DFT results

zinc blende SiC, K-on-C substitution, 1E20 defects/cc, defect charge +3, free-carrier scattering off / HSE06 (partly with r²SCAN force constants) + T-matrix and Boltzmann transport (remark: the same calculation in r2SCAN missed its lab check on dopants that give free carriers; the defect's scattering is probably a little low; may not be converged in the phonon mesh; from a small supercell, whose images affect the defect strongly) / lattice thermal conductivity κ$_{L}$ at room temperature for a boundary mean free path of 20 nm 28.5 W/(m·K) / lattice thermal conductivity κ$_{L}$ at room temperature for a boundary mean free path of 100 nm 61.1 W/(m·K) / lattice thermal conductivity κ$_{L}$ at room temperature for a boundary mean free path of 1000 nm 101 W/(m·K)